First-principles data

Within HSE06 on r2SCAN geometries, a Zn atom (neighbours O at 2.05, 2.07, 2.15, 2.20 and 2.46 Å; nearest metal Ga at 2.77 Å; 3.36 Å from the defect) at an O vacancy holding one H (charge 0; as H on metal; the missing O was bonded to 2 In and 1 Ga; nearest metals Ga at 1.7 Å, In at 2.0 Å, In at 2.4 Å, Ga at 3.3 Å and Zn at 3.4 Å) in non-crystalline InGaZnO4 formed by cooling at 3 kelvin per picosecond (remark: a learned potential made the glass; it may ionize in a larger cell; this form is never the stable one in HSE06) is found to have a local s spin magnetization inside the PAW sphere of 0.038 electrons, a p spin population ρp inside the atom's PAW sphere of 0.029 electrons and a d-projected spin population within the atomic PAW sphere of 0.015 electrons.